Calculated properties

fcc Ir(100) with one adsorbed N atom per cell, 118 Å² surface cell
functional: r²SCAN
mean Ir–N bond distance across the interface between added atoms and substrate: 2.09 Å